bare Pt(111), reaction AlCl3 → AlCl2* + Cl* (dissociative adsorption), 1.07 nm² cell; r2SCAN+rVV10 (remark: its electronic state is in doubt); R(Al-Cl) in the transition-state geometry, bond broken 3.02 Å; lower bound on the imaginary vibrational wavenumber of the transition state 74 1/cm